Computed values

DFT (r2SCAN) gives a substitutional cadmium impurity at the lithium site in ferroelectric lithium metaniobate (R3c) (1 in 8) (remark: doubtful: it includes the strain energy of another functional's geometry) a substitution energy of 3.6 eV.

DFT-PBEsol predicts that a substitutional bismuth impurity at the lead site (next to 6 Mg and 6 Pb) in MgPb2 (P-6m2) (1 in 16) has a substitution energy of 0.0 eV.

DFT (LDA) predicts that S substituting for N (site 1 of 2) in BN (P-6m2) (1 in 18) (remark: doubtful: it includes the strain energy of another functional's geometry) has a substitution energy of 7.2 eV.

PET-MAD-S 1.6+D3(BJ) (machine-learned potential) gives a substitutional bromine impurity at the sulfur site (site 4 of 7) in ordered SnS1.75Se0.25 (P1) (1 in 14) a substitution energy of -0.3 eV.

DFT-PBEsol predicts that a substitutional carbon impurity at the nitrogen site (next to 5 Hf and 1 V) in Hf3VN4 (Cmmm) (1 in 16) (remark: doubtful) has a substitution energy of 1.5 eV.

DFT-PBEsol predicts that Sr substituting for Th in ThTc2Si2 (I4/mmm) (under +1.6% of biaxial strain in the (001) plane (on the ordered crystal's own axes), 1 in 5) has a substitution energy of 1.7 eV.

DFT-PBE gives a substitutional phosphorus impurity at the carbon site (site 3 of 5) in ordered Sn0.2Si0.8C (P3m1) (1 in 15) (remark: doubtful) a substitution energy of 1.6 eV.

DFT (r2SCAN) gives a substitutional boron impurity at the sulfur site in SrSO3 (strontium sulphite) (P21/m) (1 in 6) (remark: doubtful: it includes the strain energy of another functional's geometry) a substitution energy of -0.8 eV.

DFT-PBE predicts that In substituting for Mg (site 2 of 2) in Mg6AlSn (P-6m2) (1 in 18) has a substitution energy of 0.1 eV.

MACE-MPA-0 (machine-learned potential) predicts that a substitutional lithium impurity at the mercury site in HgZnSTe (R3m) (1 in 7) has a substitution energy of -1.7 eV.

DFT-PBEsol predicts that a substitutional hafnium impurity at the zirconium site in rutile-type zirconium(IV) oxide (1 in 8) has a substitution energy of -0.2 eV.

PET-OMAD-S (machine-learned potential) predicts that a substitutional indium impurity at the zinc site in B3 zinc monoxide (1 in 16) has a substitution energy of 0.7 eV.

PET-OMAD-S (machine-learned potential) predicts that a substitutional barium impurity at the strontium site in Sr2TiRuO6 (P4/mmm) (1 in 8) has a substitution energy of 0.3 eV.

DFT (LDA) predicts that a substitutional carbon impurity at the nitrogen site (site 1 of 8) in Ge2SiN4 (Pm) (1 in 16) has a substitution energy of 3.6 eV.

MACE-MPA-0+D3(BJ) (machine-learned potential) gives O substituting for S in orthorhombic SiS2 (Ibam) (1 in 24) a substitution energy of -2.4 eV.

MACE-MPA-0 (machine-learned potential) gives As substituting for Si in Ta2Si (Ibam) (under -1% of biaxial strain in the (100) plane, 1 in 8) a substitution energy of 1.0 eV.